Computed values

crystal	system	functional	remark	Fermi-level-independent charge state in the band gap of amorphous In₂O₃ [e]
interstitial H near the interface of amorphous HfO2 on amorphous In2O3	0.9 Å into the amorphous In2O3 from interface 1, bonded to 1 O at charge +1, bonded to 1 In at charge -1	r²SCAN	one site in one model; shallow levels aren't counted	1